First-principles data

Compound	System	Theory	d(Li–Be) for the 4th–6th nearest Be atoms [angstrom]	Bond-stretching force constant k between Li and its 4th through 6th closest Be atoms [eV/Å²]
bromellite (beryllia)	Li interstitial, q = +1	DFT-HSE06	2.17	3.4